DFT results

| compound | space group | functional | result | experiment |
|---|---|---|---|---|
| CuSrNa | Cmcm | r2SCAN | mass density 3.00 g/cc; energy relative to competing phases 34 meV per atom; E_coh 2.27 eV atom⁻¹; density of states at the Fermi level 0.52 per eV per atom | - |
| RhNb₅Ta₆ | Immm | PBEsol | mass density 13.33 g/cc; energy relative to competing phases 14 meV per atom; density of states at the Fermi level 0.95 per eV per atom | - |
| Al₄CaO₇ | C2/c | r2SCAN | mass density 2.90 g/cc; energy relative to competing phases 3 meV per atom; E_coh 6.34 eV atom⁻¹ | density = 2.9 g/cm³ (monoclinic, theoretical density) |
| Cu₂PtSc₃ | P-3m1 | r2SCAN | mass density 7.36 g/cc; energy relative to competing phases -8 meV per atom; E_coh 4.92 eV atom⁻¹; density of states at the Fermi level 0.54 per eV per atom | - |
| Mg₂Nd₅ | C2/c | r2SCAN | mass density 5.70 g/cc; energy relative to competing phases 38 meV per atom; density of states at the Fermi level 1.16 per eV per atom | - |
| Rb₄TeO₅ | I4 | r2SCAN | mass density 4.47 g/cc; energy relative to competing phases 15 meV per atom; E_coh 3.49 eV atom⁻¹ | - |
| GaIrY₂ | P2₁/m | r2SCAN | mass density 8.10 g/cc; energy relative to competing phases 35 meV per atom; E_coh 5.37 eV atom⁻¹; density of states at the Fermi level 0.82 per eV per atom | - |
| Th2AsTe | R-3m | r²SCAN+rVV10 | mass density 9.50 g/cc; energy relative to competing phases 3 meV per atom; E_coh 6.00 eV atom⁻¹; density of states at the Fermi level 0.77 per eV per atom | - |
| LuLi₃P₂ | P-3m1 | r2SCAN | mass density 4.62 g/cc; energy relative to competing phases 7 meV per atom; E_coh 3.76 eV atom⁻¹ | - |
| BiAlCdTe | R3m | r²SCAN+rVV10 | mass density 5.98 g/cc; E_coh 2.77 eV atom⁻¹ | - |
| defect chalcopyrite In₂HgTe₄ | I-4 | r²SCAN+rVV10 | mass density 6.35 g/cc; energy relative to competing phases -16 meV per atom; E_coh 2.67 eV atom⁻¹ | density = 6.3 g/cm³ (defect chalcopyrite, structure assignment uncertain) |
| anticotunnite Rb₂S | - | vdW-DF-cx | mass density 3.29 g/cc; energy relative to competing phases -371 meV per atom | Rb2S (Fm-3m): density = 2912 kg/m³ (298 K) |